{"formula": "CH3CH2CH on Ir(211)", "xc": "RPBE//rev-vdW-DF2", "remark": "the same calculation in rev-vdW-DF2 missed its lab check", "E_form using CH4 gas and H2 gas as references [eV]": 2.03}
{"formula": "polar o-phase (Pca21) Hf0.5Zr0.5O2 (110) film with 8 layers of metal ions and vacuum on both sides", "case": "polar axis c, Hf and Zr in alternate planes, with 5 H2O taken up on each face per 37 Å² cell", "xc": "r²SCAN+rVV10", "remark": "not checked against measurements", "interlayer relaxation between cation layers 1 and 2 relative to the bulk (numbered from the surface, averaged over both faces) [%]": 2.3, "interlayer relaxation between cation layers 2 and 3 relative to the bulk (numbered from the surface, averaged over both faces) [%]": -1.1, "interlayer relaxation between cation layers 3 and 4 relative to the bulk (numbered from the surface, averaged over both faces) [%]": 1.6, "interlayer relaxation between cation layers 4 and 5 relative to the bulk (numbered from the surface, averaged over both faces) [%]": -0.8}
{"formula": "clean (110) surface of molybdenum", "case": "reaction Mo(NtBu)2(NMe2)2 → Mo(NtBu)(NMe2)2* + NtBu* (Mo(NtBu)2(NMe2)2 = bis(tert-butylimido)bis(dimethylamido)molybdenum) at a full inhibitor layer of acetic acid (bound by AcOH → C2H3O* + O* + ½ H2; 3.9 per nm²), 1.54 nm² cell, gas at 10 Pa", "xc": "transition-state theory on rev-vdW-DF2//r²SCAN+rVV10", "remark": "not checked against measurements; an unconfirmed saddle; the inhibitors move aside, over an unknown barrier; the product can fall back, so it assumes a further step that takes 1 s; with estimated vibrations", "log10 of the site-normalized net reaction rate in s⁻¹ at 150 °C, with competing channels neglected": -16.5, "log10 of the site-normalized net reaction rate in s⁻¹ at 250 °C, with competing channels neglected": -15.0, "log10 of the site-normalized net reaction rate in s⁻¹ at 350 °C, with competing channels neglected": -15.5}
{"formula": "β-gallium oxide", "sg": "C2/m", "case": "Ga-site Cd (CdGa), on the 4i site with 6 O neighbours at a mean 2.00 Å", "xc": "HSE06", "remark": "may be too shallow; not checked against measurements", "full width at half maximum of the emission band at 300 K for electron capture at charge 0 [eV]": 0.55}
{"formula": "SiH2I2 adsorbed on the Si-terminated HfSi(210) surface (b < c < a)", "xc": "RPBE//rev-vdW-DF2", "remark": "the same calculation in rev-vdW-DF2 missed its lab check on binding energies; some starts fell apart, so it may be short-lived", "harmonic Gibbs free energy of adsorption at 10 Pa and 200 °C [eV]": 0.38, "harmonic Gibbs free energy of adsorption at 10 Pa and 300 °C [eV]": 0.65, "harmonic Gibbs free energy of adsorption at 10 Pa and 400 °C [eV]": 0.92}
{"formula": "the reaction SiClF3* → SiF3* + Cl* on Si-terminated PtSi(011) (axes b < a < c)", "xc": "RPBE//rev-vdW-DF2", "transition-state energy relative to the gas-phase reactant [eV]": 0.93}
{"formula": "reaction Ta((CH3)3CN)(N(CH3)2)3* → Ta((CH3)3CN)(N(CH3)2)2* + N(CH3)2* on Al-terminated Al3Ta(110)", "xc": "rev-vdW-DF2", "Ta-N bond length in the transition state (breaking bond) [Å]": 3.28, "modulus of the imaginary harmonic frequency of the transition structure on a rigid slab [cm^-1]": 106, "net adsorbate charge at the transition state from Bader analysis [e]": -1.53, "zero-point energy correction to the forward activation energy [eV]": -0.06}
{"formula": "HF adsorbed on β-Si3N4(0001) with 6.0 OH and 6.0 NH per nm²", "case": "coverage 0.67 per nm², intact", "xc": "r²SCAN+rVV10", "remark": "the surface is metastable, as it has a lower form", "d_min(H···O) for F-H···O hydrogen bonds donated by the adsorbate [Å]": 1.58, "maximum adsorption-induced F–H bond length change [Å]": 0.043}